Simulation summary

- hydrolysis of the Zr–N bond by liquid water in the Zr(OH)3-NHZr(OH)3 cluster model of an oxidized zirconium nitride surface, model with 3 extra explicit waters, bond hydrolysis in pure water: ωB97M-V/SMD//B3LYP-D4 (remark: this method missed its lab check; no saddle was found, so a constrained structure stands in for it; includes the metal's uptake of water; the metal may hold too few waters; forms with a further bridge, which can be much lower, were left out) Gibbs energy of the transition state relative to the separated reactants (Zr-N breaks, 25 °C) -92.8 kJ/mol
- OH⁻-mediated Sn–O bond scission in the SnO2 model cluster Sn(OH)3-OSn(OH)3 in water, with 6 extra water molecules treated explicitly, 1 mol L⁻¹ etchant, via hydrolysis: ωB97M-V/SMD//B3LYP-D4 (remark: this method missed its lab check; in ωB97M-V/SMD it lies below a neighboring minimum, so is no barrier from that side; includes the metal's uptake of water; the metal may hold too few waters; forms with a further bridge, which can be much lower, were left out) Gibbs energy of the transition state relative to the separated reactants (Sn-O breaks, 25 °C) -129.8 kJ/mol
- H3O⁺-mediated hydrolytic rupture of the Sn–N bond of the oxidized tin nitride surface model Sn(OH)3-NHSn(OH)3 in aqueous acid, with 3 extra water molecules treated explicitly, 1 mol L⁻¹ etchant, via hydrolysis: ωB97M-V/C-PCM//B3LYP-D4 (remark: this method missed its lab check; no saddle was found, so a constrained structure stands in for it; includes the metal's uptake of water; the metal may hold too few waters; forms with a further bridge, which can be much lower, were left out) Gibbs energy of the transition state relative to the separated reactants (Sn-N breaks, 25 °C) -46.1 kJ/mol
- germanium Ge-Ge bond oxidation (aqueous, oxidizer H2O2, cluster model GeH(GeH3)2-GeH3), extra explicit H2O: 3, etchant: 1 mol/L, mechanism: one-step oxidation: ωB97M-V/C-PCM//B3LYP-D4 (remark: this method missed its lab check; probably too high, as this functional overestimates saddles with a long O-O bond) Gibbs energy of the transition state relative to the separated reactants (2 Ge-O bonds form, Ge-Ge breaks, O-O breaks and 4 H transfers, 25 °C) 180.0 kJ/mol
- the aqueous cleavage of the Ge-Te bond of GeH2(OH)-TeGeH3 (a cluster model of GeTe) by H3PO4, 3 further explicit waters, etchant at 1 mol/L, direct path with no adduct: LC-ωPBE-D3(BJ)/SMD//B3LYP-D4 (remark: this method missed its lab check; the vibrations don't confirm a saddle) Gibbs energy of the transition state relative to the separated reactants (Ge-O forms and Ge-Te breaks, 25 °C) 73.9 kJ/mol
- the aqueous oxidation of the Ge-H bond of Ge(GeH3)3-H (a cluster model of germanium) by HO2⁻, 3 further explicit waters, etchant at 1 mol/L, one-step oxidation: ωB97M-V/SMD//B3LYP-D4 (remark: this method missed its lab check; probably too high, as this functional overestimates saddles with a long O-O bond) Gibbs energy of the transition state relative to the separated reactants (Ge-O forms, H-O forms, Ge-H breaks and O-O breaks, 25 °C) 127.7 kJ/mol
- the aqueous cleavage of the Ge-Te bond of GeH2(OH)-TeGeH3 (a cluster model of GeTe) by HBr, 3 further explicit waters, etchant at 1 mol/L, its parts already together, direct path with no adduct: PBE0-D3(BJ)/SMD//B3LYP-D4 (remark: this method missed its lab check; the vibrations don't confirm a saddle) Gibbs energy of the transition state relative to the separated reactants (Ge-Br forms and Ge-Te breaks, 25 °C) 58.2 kJ/mol
- OH⁻-mediated Y–O bond scission in the Y2O3 model cluster YCl2(H2O)-OY(OH)2(H2O) in water, with 3 extra water molecules treated explicitly, 1 mol L⁻¹ etchant, via hydrolysis: r²SCAN-D4/SMD//B3LYP-D4 (remark: this method missed its lab check; in ωB97M-V/SMD it lies below a neighboring minimum, so is no barrier from that side; includes the metal's uptake of water; the metal may hold too few waters; forms with a further bridge, which can be much lower, were left out) Gibbs energy of the transition state relative to the separated reactants (Y-O breaks, 25 °C) -45.0 kJ/mol
- the aqueous oxidation of the Ge-Sn bond of GeH2(OH)-SnH3 (a cluster model of GeSn) by peracetic acid, 3 further explicit waters, etchant at 1 mol/L, one-step oxidation: ωB97M-V/SMD//B3LYP-D4 (remark: this method missed its lab check; probably too high, as this functional overestimates saddles with a long O-O bond) Gibbs energy of the transition state relative to the separated reactants (Ge-O forms, Sn-O forms, Ge-Sn breaks and O-O breaks, 25 °C) 123.3 kJ/mol
- peracetic acid-mediated oxidation of the Si–H bond of SiH(GeH3)2-H (a molecular model of SiGe) in water, extra explicit H2O: 3, etchant: 1 mol/L, mechanism: one-step oxidation: ωB97M-V/SMD//B3LYP-D4 (remark: this method missed its lab check; probably too high, as this functional overestimates saddles with a long O-O bond) Gibbs energy of the transition state relative to the separated reactants (Si-O forms, H-O forms, Si-H breaks, O-O breaks and 2 H transfers, 25 °C) 144.4 kJ/mol
- aqueous-phase oxidation of the Ge-H bond in the GeH(GeH3)2-H cluster model of Ge by the HO2⁻ anion, extra explicit H2O: 4, etchant: 1 mol/L, mechanism: one-step oxidation: ωB97M-V/C-PCM//B3LYP-D4 (remark: this method missed its lab check; probably too high, as this functional overestimates saddles with a long O-O bond) Gibbs energy of the transition state relative to the separated reactants (Ge-O forms, H-O forms, Ge-H breaks and O-O breaks, 25 °C) 143.7 kJ/mol